Y₂InAlC [P4/mmm, #123] by r²SCAN -> maximum ρλ over the transport axes 35.4 ×10⁻¹⁶ Ω m²
Ga₂TeS₂ [Cc, #9] by r2SCAN+rVV10 -> m_e* (14° from [100]) 0.30 m0, electron effective mass m_e* at 14° from the (001) normal 0.53 m0, electron effective mass along b 0.55 m0
delafossite YbAgO₂ by r²SCAN -> mean Bader charge on silver atoms 0.49 e, mean Bader charge on ytterbium atoms 2.13 e, mean Bader charge on oxygen atoms -1.31 e
CsPaPo₃ [Pm-3m, #221] by r2SCAN+rVV10 -> formation energy per atom -0.84 eV atom⁻¹